r2SCAN run on zinc blende gallium phosphide, Mo substitutional on Ga, defect charge of -1 finished: Bader charge of P (mean over 4 atoms 2.3 Å from the defect's centre) = -0.78 e, Bader charge of Ga (mean over 9 atoms 3.8 Å from the defect's centre) = 0.77 e, Bader charge of Ga (mean over 2 atoms 3.9 Å from the defect's centre) = 0.77 e